Computed values

At the HSE06 level, rhombohedral TiSiC2 in #160 (ordered R3m structure with 12% unlike-atom pairs) (remark: doubtful: it includes the strain energy of another functional's geometry) shows an energy relative to the R3m ordering with 25% unlike pairs of -20.97 meV atom⁻¹. According to r2SCAN, rhombohedral Hg2SSe in #160 (ordered R3m structure with 12% unlike-atom pairs) has an energy relative to the R3m ordering with 25% unlike pairs of -0.198 meV atom⁻¹.